DFT (r2SCAN) predicts that Cr on Si's site in diamond cubic Si (Fd-3m) (net spin 2 μB at charge 0 and 3 μB at charge -1) (remark: may be a broken-symmetry spin state; one charge would lose its carrier to a band) has a mass-weighted displacement ΔQ between the charge states (0/-1) of 2.16 amu^½ Å and a largest displacement of an atom between the charge states (0/-1) of 0.17 Å.
DFT (r2SCAN) predicts that a pair made of an oxygen-site vacancy and a niobium-on-hafnium substitution in m-hafnium oxide (3-fold Hf-coordinated O site, mean distance 2.08 Å, total magnetic moment 1 μB for q = -2 and 2 μB for q = -3, metastable configuration for q = -2) (remark: the spin is unsure) has a mass-weighted displacement ΔQ between the charge states (-2/-3) of 3.05 amu^½ Å and a largest displacement of an atom between the charge states (-2/-3) of 0.19 Å.
hybrid DFT (HSE06) predicts that a nitrogen-on-oxygen substitution in alpha-quartz silica (total magnetic moment 2 μB for q = +1 and 1 μB for q = 0) has a mass-weighted displacement ΔQ between the charge states (+1/0) of 2.27 amu^½ Å and a largest displacement of an atom between the charge states (+1/0) of 0.30 Å.
DD-r2SCAN gives a mercury-on-silicon substitution in 4H-silicon carbide (Si(h) site, total magnetization 1 μ_B (q = -1) and 0 μ_B (q = -2)) a mass-weighted displacement ΔQ between the charge states (-1/-2) of 1.02 amu^½ Å and a largest displacement of an atom between the charge states (-1/-2) of 0.06 Å.
HISS predicts that a pair made of a gallium-site vacancy and a scandium-on-gallium substitution in hexagonal gallium nitride (total magnetic moment 2 μB for q = +1 and 3 μB for q = 0) (remark: may be a broken-symmetry spin state; the spin is unsure; the pair isn't bound at some charges) has a mass-weighted displacement ΔQ between the charge states (+1/0) of 1.74 amu^½ Å and a largest displacement of an atom between the charge states (+1/0) of 0.14 Å.
hybrid DFT (HSE06) predicts that a vacancy of N in β-Si3N4 (P63/m) (on the N site with 3 Si neighbours at a mean 1.74 Å, net spin 1 μB at charge 0 and 0 μB at charge -1, in a metastable form at charge 0) has a mass-weighted displacement ΔQ between the charge states (0/-1) of 1.61 amu^½ Å and a largest displacement of an atom between the charge states (0/-1) of 0.22 Å.
DFT (r2SCAN) predicts that a ruthenium-on-zirconium substitution in monoclinic zirconia (P2₁/c) (total magnetic moment 2 μB for q = 0 and 1 μB for q = -1) has a mass-weighted displacement ΔQ between the charge states (0/-1) of 1.27 amu^½ Å and a largest displacement of an atom between the charge states (0/-1) of 0.11 Å.